hexagonal PtYSi in #187 by r2SCAN meta-GGA => magnetization M 0.00 μB/atom
Ca3Ni11B4 in P6/mmm by r2SCAN meta-GGA => magnetization M 0.00 μB/atom
Cu2Mn5O12 in P-1 by DFT (PBE) => magnetization M 0.16 μB/atom
orthorhombic Al3Cu5Ta4 in #38 by DFT (PBE) => magnetization M 0.00 μB/atom
Hf3N4 in Cmmm by DFT (PBE) => magnetization M 0.00 μB/atom
orthorhombic BeBaO2 in #64 by r2SCAN meta-GGA => magnetization M 0.00 μB/atom
trigonal ZnCaAsH in #156 by DFT (PBE) => magnetization M 0.00 μB/atom
monoclinic CuBF6 in #12 by r2SCAN meta-GGA => magnetization M 0.00 μB/atom
NiZnGe in I4/mmm by r2SCAN meta-GGA => magnetization M 0.00 μB/atom
CeLuPaO6 in Cmcm by HSE06 hybrid DFT => magnetization M 0.00 μB/atom
tetragonal CoFeB in #127 by DFT (PBE) => magnetization M 0.99 μB/atom
hexagonal Cu3Mg2Si in #194 by DFT (PBE) => magnetization M 0.00 μB/atom